Computed values

YSeF (space group R-3m); DFT-r2SCAN; hole effective mass in the ab plane: 0.55 mₑ; m*h,∥c: 2.0 mₑ